At the r²SCAN level, a chemically disordered alloy of Sc0.25Hf0.75Al3 (Pm-3m, cubic) shows a ΔE_f of -0.43 eV/atom.
According to HSE06, a chemically disordered alloy of GaSbP (P fraction 0.111) (F-43m, cubic) has a bandgap E_g (VBM → CB at L) of 1.09 eV, a band gap from the valence band maximum to the conduction band edge near k = (0.35, 0.35, 0.35) of 1.26 eV and a band gap from the valence band maximum to the conduction band edge near k = (0.85, 0, 0) of 1.39 eV.
According to PBE0, the F-Al pair (F_O–Al_Hf) in monoclinic HfO2 has a transition level ε(0/+) measured from the VBM of 0.76 eV.
At the r²SCAN+rVV10 level, Sb1 Sc1 Te3(102) (Pnma, orthorhombic) (Te termination above Sc) shows a surface energy per unit area of 0.34 J/m².